CCSD(T)//PBE0-D3(BJ) predicts that the gas-phase reaction Ru(PhEt)(C4H6) → Ru(PhEt) + butadiene (C4H6: butadiene, PhEt: ethylbenzene) (remark: not checked against measurements) has an enthalpy of bond dissociation at 298 K of 375.2 kJ mol⁻¹.

rev-vdW-DF2 gives the titanium carbide Ti8C5 (space group #166) (remark: not checked against measurements) a ΔHf(298 K), harmonic approximation of -0.818 eV atom⁻¹.

LAK on r²SCAN geometries gives a Ga atom (bonded to 4 O at 1.80 to 1.85 Å) in amorphous indium gallium zinc oxide with an atomic ratio of In:Ga:Zn = 4:2:3 (defect-free, melt-quenched sample 3) (remark: such values missed their lab check; a learned potential made the glass) a ⁷¹Ga NMR quadrupolar coupling parameter C_Q of -8.2 MHz.

r²SCAN predicts that Ga0.75Sc0.25N (wurtzite), Y content 2.08% of cation sites (fully relaxed Ga35Sc12YN48 supercell, one special quasi-random structure) (remark: not checked against measurements) has a lattice constant a of 3.286 Å and a unit-cell parameter c of 5.217 Å.

ωB97X-D3(BJ) gives TaBr5 + HCOOH → Ta(HCOO)Br4 + HBr (gas-phase protonolysis) a Δ‡S at 298 K and 1 bar (singlet PES, referenced to separated reactants) of -151.8 J/(mol K) and a ΔE_ZPE (singlet TS minus separated reactants) of -9.1 kJ mol⁻¹.

rev-vdW-DF2 predicts that the reaction HF* + O* → OH* + F* on W(110) (remark: this method missed its lab check) has an ETS − EIS, with the reactants adsorbed separately as the initial state of 0.01 eV.

r²SCAN predicts that an In atom (bonded to 5 O; 2.51 Å from the defect) at interstitial H (charge -1; as a hydroxyl; nearest metals Ga at 2.4 Å, In at 2.5 Å, Zn at 2.7 Å, In at 2.9 Å and In at 3.0 Å) in amorphous InGaZnO4 with a low mass density of 4.75 g cm⁻³ (remark: not checked against measurements; a learned potential made the glass; metals trap two of the electrons, and in HSE06 such forms are almost never as stable as charge +1; without the cell's charged background, about 0.2 eV higher per unit of positive charge; with the core hole its sign may differ) has an initial-state indium 1s core-electron binding energy minus its mean value in the film without defects of -0.21 eV and an In 1s binding energy shift in the initial-state approximation, relative to the same atom without the defect of 0.14 eV.

B2GP-PLYP-D3(BJ)//ωB97X-D3(BJ) gives gas-phase Rh(CO)2⁺ production via e⁻ + Rh(CO)2(NO) → Rh(CO)2⁺ + NO + 2e⁻ (remark: not checked against measurements; a ground state's spin is unsure) a thermochemical onset at 0 K of 10.18 eV.

LAK on r²SCAN geometries predicts that an O atom (bonded to 3 Ga; 3.39 Å from the defect) at interstitial H (charge -1; as a hydroxyl; nearest metals Ga at 2.4 Å, In at 2.6 Å, In at 2.7 Å, In at 3.2 Å and In at 3.2 Å) in amorphous indium gallium zinc oxide with an atomic ratio of In:Ga:Zn = 2:2:1 (remark: such values missed their lab check; a learned potential made the glass; metals trap two of the electrons, and in HSE06 such forms are almost never as stable as charge +1; includes a lasting rearrangement of the glass) has an electric quadrupole coupling constant C_Q of the O-17 nucleus of 5.46 MHz.

r²SCAN predicts that Bi-doped Σ7 (321)[-111] symmetric tilt grain boundary in fcc Au (one Au atom replaced by solute per 0.95 nm² of GB, 3.7 Å from the boundary plane) (remark: this method missed its lab check) has an impurity segregation energy with respect to the substitutional position in bulk Au (negative = attractive) of -0.27 eV.

ωB97X-D3(BJ) predicts that gaseous Pd(OAc)⁻ (singlet, rearranged, anion of: (acetato)palladium) has a minimum internuclear distance r_min(Pd–O) of 2.157 Å.

ωB97X-D3(BJ) predicts that gaseous Ga(NH2)⁺ (doublet, cation of: amidogallium) has an ω_1 (harmonic, 6 modes in ascending order) of 241 cm-1, an ω_2 (harmonic, 6 modes in ascending order) of 427 cm-1, an ω_3 (harmonic, 6 modes in ascending order) of 443 cm-1, an ω_4 (harmonic, 6 modes in ascending order) of 1540 cm-1, an ω_5 (harmonic, 6 modes in ascending order) of 3422 cm-1 and an ω_6 (harmonic, 6 modes in ascending order) of 3515 cm-1.

GGA-PBEsol predicts that AlN (wurtzite), Nd content 33.3% of cation sites (σ = 0, monodomain, single SQS configuration, Al32Nd16N48) (remark: not checked against measurements) has an elastic tensor component C11 of 209 GPa, an elastic tensor component C12 of 113 GPa, an elastic tensor component C13 of 108 GPa, an elastic tensor component C33 of 222 GPa and an elastic tensor component C44 of 50 GPa.

HSE06 + Boltzmann transport with a constant relaxation time gives the yttrium silicide Y5Si3 (space group #193) (structure optimized with r2SCAN) (remark: the same calculation in r2SCAN missed its lab check on Hall coefficients for a constant mean free path) a 295 K ordinary Hall coeff. (low field, B along a, − for electrons, + for holes) of -14.7 ×10⁻¹⁰ m³/C, a low-field ordinary Hall coefficient RH at 295 K for B ∥ c of -27.1 ×10⁻¹⁰ m³/C and a direction-averaged initial slope dρ_H/dB of the ordinary Hall resistivity at 295 K (negative if electron-like) of -18.8 ×10⁻¹⁰ m³/C.

B3LYP-D4/C-PCM predicts that intermediate 2 of the Si(NH2)3-NH2 + H3PO4 reaction (Si–N cleavage, aqueous, silicon nitride cluster model) (3 further explicit waters, etchant at 1 mol/L, associative path; at this point: adduct) has a Si–N distance to the leaving group of 1.952 Å, a new Si–O bond length of 1.679 Å and a ∠(new ligand–central atom–leaving group) of 90 °.

r²SCAN+rVV10 on rescaled rev-vdW-DF2 geometries gives subsurface interstitial O under the Si-terminated CoSi2(111) surface (2.0 O atoms/nm², most stable site 2.58 to 5.16 Å deep) (remark: the same calculation in rev-vdW-DF2 missed its lab check on pure metals; the thin clean slab is slightly more stable with its upper planes slid) an energy change on absorbing O from H2O(g) and releasing H2(g) (negative if energetically favourable) of 1.22 eV and an energy referenced to oxygen adsorbed on the surface of 1.36 eV.